{"compound": "ZrOS", "space_group": "P213", "system": "(001) surface, 5.6 Å film", "method": "HSE06@PBE", "electron affinity (EA) [eV]": 2.5}
{"compound": "SnSi3", "space_group": "Pmma", "system": "(100) surface, 7.9 Å film, hydrogen-capped", "method": "RPBE", "electron affinity (EA) [eV]": 3.6}
{"compound": "CuLiBr2", "space_group": "P-4m2, #115", "system": "two-dimensional (2D) nanosheet, 4-layer slab", "method": "PBE+D3(BJ)+SOC", "electron affinity (EA) [eV]": 3.5}
{"compound": "TiO2 (titania)", "space_group": "P6222, #180", "system": "(10-11) surface, slab thickness = 3.9 Å", "method": "PBEsol+U", "electron affinity (EA) [eV]": 4.4, "measured": "TiO2 (rutile, P42/mnm): electron affinity = 4 eV (single crystal, derived from Au barrier height, assuming effective mass 9 m0, Au Schottky barrier)"}
{"compound": "SnBaS2", "space_group": "P21/c, #14", "system": "(010) surface, slab thickness = 18.0 Å", "method": "PBE+D3", "electron affinity (EA) [eV]": 1.8}
{"compound": "MnWO4 (manganese(II) tungstate)", "space_group": "P2/c, #13", "system": "(001) surface, slab thickness = 5.0 Å", "method": "PBE+U", "electron affinity (EA) [eV]": 3.6}
{"compound": "SiSn", "space_group": "Amm2, #38", "system": "(010) surface, 6.4 Å layer with hydrogen surface passivation", "method": "r²SCAN+D3(BJ)", "electron affinity (EA) [eV]": 3.9}
{"compound": "GaInNAs", "space_group": "R3m, #160", "system": "(11-20) surface, slab thickness = 5.4 Å", "method": "DFT-PBEsol", "electron affinity (EA) [eV]": 4.6}
{"compound": "MgZn2S3", "space_group": "P3m1", "system": "(11-20) surface, 3.9 Å film", "method": "DFT (LDA)", "electron affinity (EA) [eV]": 3.0}
{"compound": "diaspore (HAlO2)", "space_group": "Pnma", "system": "(010) surface, 5.7 Å film", "method": "DFT-PBE", "electron affinity (EA) [eV]": 2.8}
{"compound": "Pb2SSe", "space_group": "P4/mmm, #123", "system": "(110) surface, slab thickness = 12.0 Å", "method": "DFT-PBEsol", "electron affinity (EA) [eV]": 3.5}
{"compound": "AlIn2Sc3N6", "space_group": "C2/m, #12", "system": "(100) surface, slab thickness = 14.3 Å", "method": "DFT-PBEsol", "electron affinity (EA) [eV]": 3.6}
{"compound": "ZrTiO4", "system": "(001) film, about 8 Å thick ({001} on the underlying tetragonal axes), with S for the outermost O", "method": "DFT-HSE06", "electron affinity (EA) [eV]": 5.0}
{"compound": "AlSb (aluminium antimonide)", "space_group": "F-43m, #216", "system": "(110) surface, slab thickness = 17.4 Å", "method": "HSE06@PBE", "electron affinity (EA) [eV]": 4.0, "measured": "electron affinity = 3.6 eV (single crystal, (110) face, 300 K)"}
{"compound": "GeSiO4", "space_group": "P21, #4", "system": "(001) surface, slab thickness = 14.1 Å", "method": "HSE06@PBE", "electron affinity (EA) [eV]": 4.6}
{"compound": "Ca2Si2As3Br3", "space_group": "Cm, #8", "system": "(010) surface, slab thickness = 4.1 Å", "method": "DFT-PBEsol", "electron affinity (EA) [eV]": 3.5}